{"formula": "NbV2O7", "sg": "Pa-3", "xc": "r2SCAN+DMFT at 600 K", "remark": "with mostly assumed scattering", "paramagnetic DMFT electronic thermal conductivity at 600 K [W m⁻¹ K⁻¹]": 3.6}
{"formula": "BaSrMo2O6", "sg": "Fm-3m", "case": "(110) surface", "xc": "r²SCAN", "electron work function [eV]": 3.67}
{"formula": "RbPSe3", "sg": "No. 152", "xc": "phonons at Γ and the response to a field (r2SCAN+rVV10)", "total (electronic + ionic) dielectric constant passed to AMSET": 7.6, "effective polar-mode energy Epo [meV]": 12}
{"formula": "CeIrPt2B", "sg": "No. 99", "xc": "r²SCAN", "density [g/cm³]": 15.32, "formation energy ΔEcp relative to the most competing phases [meV atom⁻¹]": 27, "cohesive energy [eV per atom]": 6.60, "total density of states (TDOS) at EF [per eV per atom]": 0.34}